First-principles data

crystal	space group	system	functional	result
Ag$_4$SiO$_4$	P4$_2$/n	-	the study of doping limits (r2SCAN, against HSE06's band edges)	p-type doping limit above the valence-band top -0.54 eV; n-type doping limit below the conduction-band bottom -0.12 eV
NbO2Br	P4/n	(110) surface	DFT-r2SCAN	surface energy 0.2 J/m2
Ni8O7(O2)	R-3m	-	r2SCAN+U+rVV10	largest atomic moment 1.66 μB; magnetisation 0.00 T; lead of parallel spins over the best other order -100 meV per magnetic atom
Gd$_5$Rh$_{11}$	P3m1	-	DFT-r2SCAN	bulk modulus 158 GPa